First-principles data

acetone adsorbed on bare α-MoO3(010), molecular adsorption, coverage 0.77 nm⁻² by r2SCAN+rVV10 → shortest nonbonded distance from adsorbate O to surface Mo 3.23 Å